Q: What does PBE give for sulfuric anhydride (R-3c)?
A: The lowest ω_opt(Γ) (< 0 if imaginary) is -215.9 cm^-1, the mean clamped-ion dielectric constant is 6.715 and the n_∞ (orientational average) is 2.591.